Q: What does r²SCAN give for chalcopyrite BeSiAs2 (I-42d) (elements: Be and Si)?
A: The ΔE for the lowest-energy Be↔Si site swap is 0.99 eV.